Relaxed structures from a DFT study of a free-standing (111) film of 5 cation layers cut from monoclinic (P21/c) Hf0.5Zr0.5O2; Hf and Zr in alternate planes, with 4 × (O replaced by 2 F) on each face per 49 Å² cell

They can include metastable forms, forms that only their symmetry keeps from distorting, and reference structures, such as a clean host or a free molecule. Many lattices were held, and may come from another functional. Learned potentials proposed many of the starting structures, and made any amorphous part.

A film (16 F, 10 Hf, 32 O and 10 Zr atoms), relaxed in r2SCAN+rVV10:
68
Lattice="7.2949 0 0 -3.1298 6.7151 0 0 0 29.5" pbc="T T F"
F 5.038 0.772 7.018
F 1.372 1.814 7.186
F 3.947 4.42 7.411
F -0.946 5.886 7.876
F -0.98 2.764 8.384
F 1.636 5.27 8.365
F 7.094 0.209 8.706
O 3.532 2.078 8.792
Zr 5.054 0.753 8.901
Zr 1.711 1.055 8.887
Hf 3.288 4.044 9.142
Hf -0.265 4.466 9.214
O 1.326 3.143 9.63
O 5.133 4.453 9.929
O 0.117 6.541 9.986
F 2.777 5.745 10.48
O 5.657 1.644 10.735
O 1.097 0.906 11.009
O 3.311 3.24 11.252
O -0.125 4.339 11.367
Zr 1.411 2.884 11.833
Zr 5.237 3.379 11.805
Hf -0.485 6.437 12.038
Hf 6.556 0.279 12.085
O -2.408 5.508 12.482
O 1.492 6.593 12.617
O -0.469 2.189 12.913
O 2.34 1.425 13.156
O 1.881 3.946 13.539
O 4.67 3.236 13.861
O -0.407 5.518 13.992
O 3.453 6.697 14.24
Zr 1.545 5.679 14.571
Zr -2.318 5.231 14.7
Hf 2.797 2.521 14.829
Hf 6.222 2.066 14.951
O 4.31 1.071 15.279
O 0.889 2.212 15.493
O 3.097 4.5 15.688
O -1.362 3.792 15.991
O -1.828 6.31 16.379
O 0.938 5.547 16.631
O 6.282 1.151 16.875
O 2.877 2.26 17.034
Zr 4.347 0.756 17.443
Zr 0.955 1.315 17.49
Hf 2.538 4.36 17.721
Hf -0.929 4.863 17.694
O 0.606 3.438 18.155
O 4.473 4.485 18.254
O 2.501 0.113 18.536
O 2.164 6.095 18.777
F 5.042 1.976 19.075
O 0.349 1.21 19.554
O 2.644 3.281 19.573
O -0.829 4.629 19.885
Zr 0.761 3.31 20.337
Zr 4.485 3.725 20.408
Hf 5.859 0.304 20.595
Hf -1.232 6.7 20.622
O 4.255 5.697 20.727
F 3.82 0.783 20.798
F 1.536 5.031 21.117
F 6.141 2.473 21.183
F 1.473 1.81 21.64
F 3.774 3.328 22.115
F -0.864 5.877 22.296
F 5.898 0.285 22.482
